{"compound": "pristine Mo(110)", "system": "surface Mo atom (bonded to 10 Mo, and to 3 C of the adsorbate; 0.1 Å above the adsorbate-free surface's top heavy atom) beside the adsorbed product of the step CoCp2 → Co(C5H5)* + C5H5*, coverage 0.89 per nm²", "method": "PBEsol ΔSCF on r2SCAN+rVV10 geometries", "remark": "its lab check passed, but had no case like this; the product may have lower forms", "Mo 3d5/2 binding energy (referenced to the Fermi level, calibrated to one measured line) [eV]": 227.78, "Mo 3d5/2 BE shift from the substrate signal [eV]": -0.11}
{"compound": "silanol-terminated SiO2(101) in the α-cristobalite structure, α_OH = 4.9 OH/nm² (single silanols only)", "system": "reaction O-Sb(NMe2)2* + H2O → O-Sb(NMe2)(OH)* + HNMe2 (co-reactant's ligand exchange; following O-H* + Sb(NMe2)3 → O-Sb(NMe2)2* + HNMe2; the grafted Sb is bonded to one O of the surface), 1.63 nm² cell", "method": "RPBE//r2SCAN+rVV10", "remark": "r2SCAN+rVV10 missed its lab check on barriers; a higher saddle may lie on the way; other bonds change too; the saddle covers only a later part of the step; the saddle covers only part of the step", "ΔE‡_rev (adsorbed products) [eV]": 0.45}